Relaxed structures from a DFT study of interstitial H near the interface of ZrO2/SiO2 on Si(001)

They can include metastable forms and reference structures, such as a clean host or a free molecule. Learned potentials proposed many of the starting structures, and made any amorphous part.

A periodic cell (H9O260Si244Zr66, charge -1), relaxed in HSE06:
579
Lattice="10.8885 10.8885 0 -10.8885 10.8885 0 1.0815 -0.3679 38.1182" pbc="T T T"
O -2.558 8.104 0.242
O -8.024 13.605 0.179
O 2.865 13.604 0.186
O -2.56 18.991 0.238
Si -1.416 9.257 0.289
Si -6.847 14.728 0.299
Si 4.041 14.729 0.306
Si -1.421 20.147 0.283
Si 1.604 1.717 0.43
Si 2.012 7.041 0.384
Si 1.606 12.604 0.438
Si 2.011 17.933 0.389
Si -3.679 6.965 0.518
Si -6.775 9.381 0.458
Si 4.112 9.379 0.457
Si -3.682 17.852 0.513
Si -1.705 3.564 0.644
Si -3.376 12.672 0.592
Si 7.512 12.674 0.592
Si -1.704 14.45 0.645
Si 0.253 8.135 1.568
Si -8.056 10.935 1.647
Si 2.834 10.932 1.65
Si 0.249 19.026 1.567
Si 3.031 5.448 1.732
Si -2.403 10.894 1.738
Si 8.485 10.894 1.736
Si -5.21 13.657 1.68
Si 5.679 13.658 1.682
Si 3.03 16.339 1.735
Si -2.575 5.375 1.826
Si -5.246 8.182 1.775
Si 5.641 8.18 1.774
Si -2.577 16.264 1.822
Si 0.109 2.747 1.874
Si 0.109 13.635 1.877
Si -1.096 6.783 3.019
Si -9.357 9.523 3.021
Si 1.533 9.521 3.023
Si -6.612 12.258 3.003
Si 4.278 12.257 3.005
Si -1.098 17.672 3.017
Si 1.566 4.146 3.087
Si -6.545 6.788 3.148
Si 4.343 6.787 3.147
Si -3.849 9.561 3.074
Si 7.039 9.56 3.072
Si 1.565 15.035 3.089
Si -1.1 1.28 3.212
Si -3.96 4.096 3.182
Si -1.101 12.169 3.215
Si -3.961 14.985 3.18
Si -7.974 8.179 4.408
Si -2.478 8.153 4.396
Si 2.916 8.178 4.41
Si -5.254 10.905 4.409
Si 5.634 10.904 4.409
Si -7.956 13.618 4.402
Si 2.932 13.618 4.402
Si -2.479 19.042 4.395
Si -2.535 2.696 4.459
Si 0.218 5.475 4.461
Si -10.63 10.823 4.518
Si 0.259 10.823 4.519
Si -2.536 13.585 4.46
Si 0.216 16.365 4.462
Si -5.244 5.455 4.559
Si -5.244 16.343 4.559
Si -1.152 4.079 5.795
Si 4.255 4.07 5.83
Si -3.829 6.823 5.826
Si 1.571 6.832 5.804
Si -6.6 9.531 5.784
Si -1.148 9.485 5.822
Si 4.289 9.531 5.785
Si -9.28 12.248 5.81
Si -3.903 12.241 5.805
Si 1.609 12.248 5.811
Si 6.986 12.24 5.805
Si -1.152 14.968 5.796
Si 4.254 14.959 5.829
Si -3.829 17.711 5.827
Si 1.571 17.722 5.803
Si -1.148 20.373 5.821
Si -2.523 10.874 7.141
Si 8.366 10.874 7.14
Si 0.215 2.715 7.156
Si -2.494 5.436 7.187
Si 2.912 5.461 7.163
Si 0.21 8.145 7.191
Si -5.225 8.179 7.162
Si 5.664 8.179 7.163
Si -7.935 10.894 7.184
Si 2.954 10.894 7.185
Si -5.247 13.605 7.167
Si 0.216 13.605 7.157
Si 5.64 13.605 7.166
Si -2.493 16.325 7.189
Si 2.912 16.35 7.162
Si 0.211 19.034 7.191
Si -1.171 1.351 8.503
Si -3.887 4.071 8.524
Si 1.561 4.102 8.516
Si -6.592 6.799 8.518
Si 4.298 6.799 8.519
Si -9.315 9.517 8.525
Si -3.86 9.534 8.528
Si 1.574 9.517 8.524
Si 7.03 9.535 8.529
Si -1.17 12.239 8.503
Si -6.573 12.254 8.55
Si -3.884 14.958 8.525
Si 1.563 14.992 8.518
Si -1.144 6.794 8.562
Si 4.317 12.255 8.551
Si -1.14 17.682 8.563
Si 2.954 2.772 9.864
Si -5.24 5.433 9.89
Si 0.209 5.428 9.913
Si 5.652 5.434 9.89
Si -7.934 8.17 9.889
Si -2.523 8.162 9.905
Si 2.954 8.171 9.889
Si 8.371 8.164 9.905
Si -5.193 10.9 9.899
Si 0.171 10.856 9.857
Si 5.696 10.9 9.899
Si 11.059 10.857 9.856
Si -2.536 13.585 9.888
Si 8.347 13.585 9.885
Si 2.956 13.661 9.866
Si 0.213 16.317 9.917
Si 1.561 1.37 11.102
Si 1.565 12.255 11.101
Si -1.207 4.075 11.229
Si 1.585 6.806 11.244
Si 6.997 6.799 11.249
Si -6.532 9.524 11.232
Si 4.36 9.521 11.231
Si -1.196 14.959 11.234
Si 1.589 17.697 11.25
Si 4.319 4.091 11.297
Si -3.903 6.803 11.251
Si -1.183 9.523 11.29
Si 9.708 9.527 11.292
Si -3.861 12.235 11.318
Si 7.024 12.238 11.32
Si 4.318 14.982 11.304
Si -7.919 10.97 12.433
Si 2.971 10.964 12.433
Si 0.17 2.644 12.463
Si 0.182 13.525 12.47
Si -2.559 5.45 12.613
Si 2.967 5.501 12.631
Si 0.214 8.154 12.604
Si -2.543 16.339 12.614
Si 2.968 16.393 12.643
Si 0.222 19.051 12.608
Si -5.208 8.167 12.668
Si 5.691 8.163 12.66
Si -2.558 10.833 12.726
Si 8.331 10.838 12.726
Si -5.208 13.61 12.692
Si 5.673 13.607 12.7
Si 1.527 4.037 13.735
Si 1.539 14.917 13.747
Si -9.221 9.6 13.769
Si 1.672 9.58 13.759
Si -1.168 6.806 13.966
Si -6.613 12.203 13.964
Si -1.098 12.185 13.956
Si 4.272 12.193 13.973
Si 9.779 12.204 13.957
Si -1.15 17.697 13.969
Si -6.637 6.914 14.091
Si 4.268 6.895 14.071
Si -3.867 14.994 14.066
Si 7.001 15.004 14.073
Si -3.885 9.465 14.185
Si 7.009 9.464 14.18
Si 2.616 2.523 15.107
Si 0.038 5.169 15.098
Si 2.609 13.391 15.126
Si 0.054 16.057 15.104
Si 0.56 0.181 15.187
Si -2.173 2.953 15.231
Si 3.284 8.741 15.226
Si -7.612 8.778 15.249
Si 0.562 11.033 15.188
Si -2.151 13.831 15.224
Si -5.79 10.399 15.258
Si 5.095 10.379 15.255
Si -5.049 5.758 15.379
Si 5.866 5.753 15.361
Si -2.653 7.834 15.516
Si 8.253 7.843 15.508
O 1.56 1.392 15.624
O 1.55 12.254 15.612
O -1.052 4.069 15.691
O -1.04 14.954 15.676
O -3.835 6.755 15.82
O 7.072 6.76 15.789
H 0.822 5.79 16.186
H 0.842 16.671 16.192
O 3.018 3.343 16.447
O 2.987 14.169 16.494
O 0.347 10.211 16.587
O -2.684 13.059 16.555
O 8.17 13.077 16.565
O 0.315 21.138 16.583
O 2.495 8.584 16.68
H -5.508 10.823 16.659
H 5.374 10.797 16.658
O 2.498 19.56 16.716
O 5.147 5.406 16.777
O 5.093 16.285 16.78
O -1.974 8.103 16.991
O -1.978 19 16.992
Si 1.326 9.326 17.555
Si 1.288 20.266 17.566
O -4.459 14.358 17.884
O 6.455 14.436 17.919
Si 2.571 3.41 18.003
O -0.867 5.937 18.033
Si -3.034 13.594 18.047
Si 2.519 14.245 18.047
O -0.851 16.83 18.006
O 1.055 4.02 18.138
Si 7.845 13.618 18.059
Si -1.094 7.528 18.245
O 1.02 14.884 18.17
Si -5.558 15.5 18.167
Si 5.276 15.51 18.184
Si -1.094 18.409 18.24
O 0.344 19.153 18.248
O 0.358 8.239 18.254
O -1.685 3.504 18.527
O -1.731 14.445 18.515
O 2.637 1.929 18.613
O 3.824 4.225 18.664
Si -0.409 4.523 18.697
O 2.078 10.21 18.675
O -8.929 10.291 18.716
O 2.544 12.78 18.693
O 3.795 15.051 18.681
Si -0.433 15.429 18.738
O -3.42 12.369 18.996
O 7.442 12.425 19.043
O 6.026 5.48 19.342
O -4.999 5.527 19.374
Si 2 11.557 19.589
Si -8.848 11.671 19.564
O -1.849 7.788 19.677
O -1.845 18.645 19.677
O 0.537 1.273 19.944
O 0.449 11.832 19.912
O -4.406 10.084 19.977
O 6.621 10.123 20.058
O -0.218 4.763 20.271
Si -3.443 11.382 20.264
Si 7.51 11.466 20.332
O -0.222 15.742 20.29
O -1.906 10.906 20.467
O 9.102 11.174 20.512
Si -4.586 5.179 20.905
O 2.851 11.435 20.95
O -7.975 11.502 20.904
Si -4.54 16.106 20.907
Si -0.719 11.874 21.017
Si -0.52 1.055 21.124
O -3.132 4.547 21.189
O -1.274 13.359 21.223
Si -1.714 8.044 21.281
Zr -4.978 8.809 21.349
Si -1.671 18.883 21.281
Zr 5.94 8.84 21.388
O -3.103 15.62 21.418
O 6.208 6.706 21.548
O 5.198 15.04 21.536
O -5.649 15.062 21.498
O -4.592 6.657 21.584
O -0.556 19.914 21.649
O -0.543 8.99 21.704
O -3.898 12.064 21.654
O 7.055 12.122 21.727
O 3.222 5.797 21.779
O 3.191 16.648 21.766
O -0.89 2.441 21.942
Zr -1.217 4.495 21.893
O -6.795 8.225 21.975
O 4.086 8.284 22.002
O 7.824 8.538 22.036
O -3.091 8.592 22.049
Zr -1.093 15.217 21.957
O -1.607 6.623 22.12
O 2.823 3.187 22.24
O 2.746 14.031 22.249
O -1.505 17.519 22.172
O 1.519 18.638 22.221
Si 3.866 4.4 22.282
O 1.499 7.705 22.301
Si 3.803 15.246 22.301
O 0.153 0.332 22.41
Si 2.974 7.219 22.496
O -0.139 11.36 22.467
Si 2.958 18.073 22.473
O -5.549 10.28 22.649
O 5.33 10.325 22.671
Zr -7.769 11.944 22.826
Zr 3.125 11.911 22.865
H 0.029 13.888 23.051
O 0.357 4.806 23.234
Zr 0.646 9.288 23.248
O 0.48 16.014 23.203
Zr 0.666 20.159 23.189
Zr -3.306 17.451 23.275
Zr -3.357 6.65 23.397
O -8.322 9.996 23.361
O 2.546 9.967 23.398
Zr -4.318 11.749 23.561
Zr 6.549 11.776 23.624
O -6.018 12.833 23.65
O 4.853 12.868 23.672
O 1.59 1.844 23.823
O 3.854 4.606 23.937
O -4.465 5.027 23.932
O 3.768 15.465 23.946
Zr -0.476 1.584 24.042
O -2.072 4.91 24.015
O 1.662 12.567 23.987
O -2.451 12.89 24.026
O -1.993 15.73 24.017
O -4.416 15.897 23.963
O -5.053 7.615 24.145
O 5.868 7.609 24.099
O 8.39 12.927 24.101
O 3.292 18.101 24.137
O 3.323 7.217 24.159
Zr -6.486 9.213 24.221
Zr 4.436 9.2 24.236
Zr -0.456 12.405 24.245
Zr 1.668 14.688 24.181
Zr 1.838 3.854 24.254
Zr -0.482 6.057 24.807
O 0.561 7.845 24.783
O 10.61 10.673 24.842
Zr -0.484 17.01 24.761
O -2.251 18.31 24.826
O 0.545 18.812 24.775
O -2.196 7.47 24.852
O -0.179 10.509 24.896
O -4.673 10.172 24.955
O 6.267 10.162 24.961
Zr 5.043 5.958 25.098
Zr -3.355 14.512 25.116
Zr 7.478 14.535 25.139
Zr 4.968 16.811 25.078
O -7.187 11.225 25.186
O 3.768 11.185 25.203
O 0.102 3.092 25.36
O 0.1 14.025 25.423
O 1.352 5.494 25.553
O -4.296 12.587 25.578
O 6.542 12.599 25.621
O 1.323 16.423 25.575
Zr -6.349 13.107 25.792
Zr 4.476 13.131 25.797
O 2.712 3.033 25.985
O 2.673 13.955 26.008
Zr 2.135 7.322 26.128
O -7.204 8.784 26.127
O 3.713 8.762 26.146
O -5.288 14.909 26.07
O 5.56 14.923 26.062
Zr 2.102 18.206 26.131
O -4.207 6.288 26.437
O 6.66 6.309 26.476
O 3.741 6.027 26.628
O -2.31 9.776 26.602
O 8.591 9.783 26.617
O 3.74 16.946 26.647
O -1.125 6.035 26.691
O -1.136 16.95 26.688
Zr 8.286 7.591 26.836
Zr -4.098 10.674 26.829
Zr 6.803 10.686 26.843
Zr -2.61 7.604 26.857
Zr -0.379 10.364 26.942
Zr 10.508 10.439 26.904
O 1.463 0.804 26.999
O -2.916 3.775 27.038
O 1.31 9.127 27.028
Zr -7.868 10.484 27.021
Zr 3.04 10.478 27.031
O 1.47 11.671 27.015
O -2.893 14.649 27.024
O 1.272 20.044 27.013
O -0.978 12.324 27.077
O -0.961 1.484 27.173
Zr 0.935 2.744 27.253
Zr 0.982 13.631 27.282
O -6.168 11.808 27.443
O 4.681 11.845 27.475
O -4.411 8.861 27.685
O 6.458 8.885 27.69
Zr -4.396 4.949 28.012
Zr -4.385 15.809 28.008
O -0.891 8.006 28.088
O -0.918 18.871 28.123
O 1.881 6.865 28.192
O 1.881 17.783 28.202
O -0.503 3.957 28.321
O -3.629 12.034 28.279
O 7.254 12.057 28.294
O -0.503 14.82 28.315
O 2.253 3.771 28.445
Zr -1.991 13.368 28.492
Zr 8.881 13.405 28.533
O 2.257 14.69 28.478
Zr 3.366 5.48 28.626
O -5.974 14.584 28.618
O 4.909 14.61 28.62
Zr 3.36 16.401 28.647
O -2.854 6.219 28.659
O -2.861 17.076 28.67
Zr -0.922 5.911 28.84
Zr -0.929 16.791 28.828
O -5.681 6.436 28.988
O 5.201 6.415 28.986
O -8.093 9.707 29.013
O 2.819 9.689 29.023
O -0.247 10.357 29.033
O 10.613 10.368 29.014
Zr 0.86 8.533 29.13
Zr 0.816 19.431 29.118
Zr -5.283 12.776 29.332
Zr 5.594 12.798 29.331
O 0.881 1.906 29.532
Zr -5.101 8.366 29.536
Zr 5.779 8.35 29.527
O 0.907 12.791 29.527
O -3.576 14.337 29.536
O 7.296 14.374 29.558
O -5.484 10.519 29.804
O 5.408 10.524 29.814
O -7.164 12.415 30.025
O 3.73 12.426 30.053
O 0.135 6.99 30.248
O 0.134 17.87 30.252
Zr 2.344 2.981 30.35
O -1.64 12.74 30.398
O 9.229 12.759 30.426
Zr 2.355 13.882 30.369
O 2.858 5.122 30.514
O -3.494 8.255 30.546
O 7.385 8.25 30.541
O 2.878 16.025 30.537
Zr -7.288 10.382 30.667
Zr 3.62 10.383 30.678
Zr 0.008 11.399 30.749
Zr 10.876 11.395 30.74
O -1.334 4.636 30.942
O 0.946 9.38 31.047
O -1.333 15.511 30.952
O 0.92 20.275 31.037
O -6.443 8.514 31.072
O 4.453 8.51 31.077
O -5.031 13.384 31.408
O 5.853 13.402 31.419
Zr -2.958 14.145 31.534
Zr 7.919 14.151 31.558
O 1.952 0.887 31.77
O 1.955 11.775 31.786
O 1.076 3.698 31.859
O 1.078 14.59 31.863
Si -3.169 8.445 32.114
Si 7.71 8.441 32.108
O 3.539 3.419 32.214
Si -0.294 4.508 32.155
O 3.533 14.311 32.236
Si -0.294 15.395 32.166
O -3.803 4.954 32.273
Zr 0.28 7.908 32.316
O -3.807 15.827 32.259
Zr 0.27 18.793 32.305
O 2.433 7.234 32.43
O -1.706 7.898 32.381
O 2.426 18.129 32.436
O -1.715 18.782 32.376
O -3.422 9.988 32.502
O 7.454 9.981 32.504
O -0.997 10.993 32.454
O 9.876 10.993 32.451
Zr 2.533 5.203 32.627
Zr 2.529 16.099 32.64
Si -6.046 13.503 32.677
Si 4.841 13.508 32.69
O 0.358 5.846 32.768
O -3.037 12.631 32.803
O 7.833 12.628 32.817
O 0.355 16.735 32.778
O -4.352 7.617 32.941
O 6.533 7.604 32.937
O -7.689 9.868 32.876
O 3.215 9.866 32.886
Zr -6.813 7.992 33.146
Zr 4.085 7.983 33.143
Si -2.464 11.163 33.102
Si 8.411 11.159 33.104
O -6.637 12.035 33.063
O 4.256 12.038 33.074
O 4.759 5.968 33.153
Si -8.146 11.394 33.155
Si 2.75 11.39 33.167
O 4.759 16.87 33.162
O -1.072 3.617 33.3
Si -4.486 5.972 33.287
Si 6.404 5.956 33.277
O -1.062 14.501 33.311
O -5.451 14.199 34.031
O 5.438 14.206 34.042
O 0.306 8.723 34.131
O 0.297 19.609 34.124
O 1.926 0.809 34.483
O 1.933 11.691 34.494
O 2.436 5.234 34.592
O 2.438 16.129 34.603
O -3.678 5.862 34.702
O -2.608 10.983 34.727
O 8.274 10.977 34.73
O -3.672 16.735 34.69
Si -0.876 3.453 34.944
O 3.428 7.637 35.005
Si -0.871 14.34 34.954
O 3.424 18.536 35.009
O 0.643 2.896 35.314
O 0.647 13.781 35.323
O 3.502 2.531 35.536
O -1.244 4.916 35.517
O -1.615 7.468 35.456
O -2.063 13.403 35.476
O 3.503 13.42 35.545
O 8.824 13.401 35.468
O -1.239 15.804 35.525
O -1.62 18.354 35.451
Si 1.972 1.951 35.638
Si 2.456 6.476 35.623
Si -0.124 8.143 35.564
Si 1.976 12.836 35.647
Si -5.763 13.681 35.556
Si 5.126 13.683 35.565
Si 2.453 17.374 35.629
Si -0.13 19.034 35.557
Si -2.392 6.066 35.679
O -4.663 12.47 35.706
O 6.224 12.471 35.712
Si -2.393 16.951 35.675
Si -3.052 12.145 35.752
Si 7.835 12.145 35.751
O 0.954 7 35.931
O 0.95 17.896 35.934
O -0.079 9.215 36.816
O -5.445 14.672 36.818
O 5.445 14.674 36.826
O -0.088 20.107 36.81
O 1.894 1.239 37.095
O 2.884 5.903 37.087
O 1.896 12.123 37.103
O 2.881 16.799 37.092
O -3.024 6.007 37.176
O -3.031 16.897 37.17
O -2.728 11.676 37.257
O 8.163 11.68 37.256
H -0.142 3.626 37.436
H -5.044 9.588 37.368
H 5.843 9.587 37.368
H -0.14 14.512 37.438
O -6.778 7.886 38.104
O 4.109 7.884 38.099
